[HSE06 hybrid DFT] HfO2 (Pca21), Sc on Hf's site, charge +1, spin 1, about C1 symmetry, nucleus: Hf with 7 O at 2.02 to 2.25 Å, 2.25 Å from the atom with the most spin (remark: a lower, rearranged state exists; the electron may be partly the host's own): ∫(ρ↑ − ρ↓) dV over the atom's Voronoi cell = -0.012 electrons, PAW-sphere p spin population of the atom = -0.001 electrons, d contribution to the site's PAW-sphere spin magnetisation = -0.012 electrons